Calculated properties

tetragonal SrTiPd2Bi2 (space group I-42d, No. 122) by DFT (r2SCAN) → mean atomic volume 24.3 Å³ per atom
orthorhombic Y3Ta3OsIr4PtSb6 (space group Pmm2, No. 25) by DFT (r2SCAN) → mean atomic volume 21.6 Å³ per atom
triclinic PbLaSn2SiP3S12 (space group P1, No. 1) by hybrid DFT (HSE06) → calculated minimum direct band gap 2.69 eV, calculated E_gap with SO coupling 2.49 eV
rhombohedral Li4BaSe3 (space group R-3m, No. 166), (10-14) slab by r2SCAN+rVV10 → ionization potential (IP) 4.69 eV